amorphous HfO2 with 6.7 OH per nm², reaction Ru(acac)3 → Ru(acac)2* + acac* (Ru(acac)3 = tris(acetylacetonato)ruthenium), 2.39 nm² cell by optB88-vdW//r²SCAN+rVV10 (remark: r2SCAN+rVV10 missed its lab check on barriers; a higher saddle may lie on the way; a lower path may exist; one patch of a glass that a learned potential made; the saddle covers only part of the step) → energy barrier with respect to the adsorbed state 1.86 eV, ETS relative to the separated reactants 0.18 eV
bare (100) face of TiN, reaction Hf(OtBu)4 → Hf(OtBu)3* + OtBu* (Hf(OtBu)4 = tetrakis(tert-butoxo)hafnium), 1.78 nm² periodic slab model by r²SCAN+rVV10 (remark: this method missed its lab check on barriers; crowded by its periodic images) → energy barrier with respect to the adsorbed state 1.93 eV, ETS relative to the separated reactants -1.79 eV